DFT results

Crystal, Space group, Case, Theory, Remark, Initial-state ΔBE(Sc 2p) vs. defect-free crystal (single atom at r = 4.5 Å from defect center) [eV], Initial-state ΔBE(Sc 2p) vs. defect-free crystal (single atom at r = 5.0 Å from defect center) [eV]
cubic Sc2O3, Ia-3, "N on O's site next to interstitial H, charge 0", DFT-r2SCAN, "such values missed their lab check, which had only other elements", -0.05, -0.05